NiPd3Te4Se4 (P3m1)
functional: r²SCAN+rVV10
exfoliation energy: 40.1 meV Å⁻²
exfoliation energy E_exf (dispersion term omitted): 19.0 meV Å⁻²

PbSn3Nb4O12F4 (P-1)
functional: r²SCAN+rVV10
exfoliation energy: 34.9 meV Å⁻²
exfoliation energy E_exf (dispersion term omitted): 18.3 meV Å⁻²

Nb5S8F2 (R3m)
functional: r²SCAN+rVV10
exfoliation energy: 8.9 meV Å⁻²

TaSeCl (P2_1/m)
functional: vdW-DF-cx
exfoliation energy: 18.5 meV Å⁻²

TaNb8C3P5SBr (P3m1)
functional: r²SCAN+D4
exfoliation energy: 32.3 meV Å⁻²
exfoliation energy E_exf (dispersion term omitted): 17.1 meV Å⁻²

2Ha-TaSe2
functional: vdW-DF-cx
exfoliation energy: 26.9 meV Å⁻²

titanium sulfide Ti20S21 (Pmm2)
functional: r²SCAN+D3
exfoliation energy: 44.9 meV Å⁻²
exfoliation energy E_exf (dispersion term omitted): 9.6 meV Å⁻²

Mg4GeBiI (P-3m1)
functional: r²SCAN+rVV10
exfoliation energy: 12.1 meV Å⁻²
single-layer E_vac − E_VBM (E_vac − EF for a metal): 4.96 eV
2D magnetization M2D of a freestanding layer: 0 μB per nm²
calculated difference between the minimum direct gap and the fundamental band gap of the freestanding monolayer: 0.85 eV
calculated band gap increase from bulk to freestanding monolayer: 0.01 eV

GaTe (Cmc21)
functional: r²SCAN+D4
exfoliation energy: 13.2 meV Å⁻²
exfoliation energy E_exf (dispersion term omitted): 3.1 meV Å⁻²

Ba3PS (P3m1)
functional: r²SCAN+rVV10
exfoliation energy: 35.4 meV Å⁻²
exfoliation energy E_exf (dispersion term omitted): 29.2 meV Å⁻²

beta′-As2Te3 (P21/m)
functional: r²SCAN+D4
exfoliation energy: 17.1 meV Å⁻²
single-layer E_vac − E_VBM (E_vac − EF for a metal): 5.06 eV
2D magnetization M2D of a freestanding layer: 0 μB per nm²
calculated difference between the minimum direct gap and the fundamental band gap of the freestanding monolayer: 0.03 eV
calculated band gap increase from bulk to freestanding monolayer: 0.42 eV

indium gallium sulfide InGaS3 (P3c1)
functional: r²SCAN+rVV10
exfoliation energy: 17.2 meV Å⁻²